{"formula": "vacancy-ordered double perovskite rubidium hexabromopalladate", "xc": "PBEsol+DMFT", "largest lasting moment of a d shell in the paramagnet [μB]": 0.000, "largest instantaneous moment of a d shell [μB]": 1.004}
{"formula": "MgTaCo2", "sg": "Fm-3m, cubic", "xc": "LDA", "remark": "doubtful", "formation energy [eV/atom]": -0.17}
{"formula": "FeRuAu2O8", "sg": "I-4", "xc": "HSE06", "calculated band gap [eV]": 0.00}
{"formula": "ZrPt2Se6", "sg": "P-31m", "xc": "r2SCAN+D3(BJ)", "remark": "doubtful", "hole mass (harmonic mean over directions) [m_e]": 0.635}